Simulation summary

crystal, system, functional, remark, result
"hydroxyl-terminated α-Al2O3(0001) (bridging OH, 15.3 nm⁻²)", "ordered monolayer of the silanetriol C11H27NO3Si (O-H* + R-Si(OH)3 → O-Si(OH)2R* + H2O, R = 11-aminoundecyl), Γ = 3.41 molecules nm⁻², 2/cell", rev-vdW-DF2, this kind of calculation missed its lab check; such changes were mostly too negative; the silanes aren't cross-linked, "change in work function on coating (the step in the vacuum level, with no band bending) 1.00 eV"
amorphous gallium-zinc oxide (5:1 Ga:Zn), "O atom (bonded to 3 Ga; 3.46 Å from the defect) at interstitial H (charge +1; as a hydroxyl; nearest metals Ga at 2.4 Å, Ga at 2.5 Å, Ga at 2.5 Å, Zn at 3.0 Å and Ga at 3.1 Å)", HSE06 on r2SCAN geometries, such values missed their lab check; a learned potential made the glass, quadrupole coupling C_Q of ¹⁷O 6.53 MHz
gaseous Hnacnac, "name: N,N'-dimethyl-2,4-pentanediimine (enamine)", binary-encounter-Bethe (BEB) theory on G0W0 levels//ωB97X-D3(BJ), not checked against measurements, total electron-impact ionization cross section at 8 eV 0.197 Å²; total electron-impact ionization cross section at 10 eV 0.860 Å²; total electron-impact ionization cross section at 12 eV 1.86 Å²; total electron-impact ionization cross section at 15 eV 4.06 Å²; total electron-impact ionization cross section at 20 eV 9.38 Å²; total electron-impact ionization cross section at 30 eV 17.1 Å²
vacant N site near the boundary between non-crystalline Al2O3 and non-crystalline Si3N4, "at a depth of 3.1 Å in amorphous Si3N4 from interface 2, 3-fold coordinated by Si", DFT-r2SCAN, one site in one model; one charge is only metastable; the glass itself may hold the carrier; the carrier is trapped on other atoms nearby; not converged with the cell's size; the same calculation in HSE06 missed its lab check, transition level above valence band of amorphous Si3N4 (+2/+1) -0.56 eV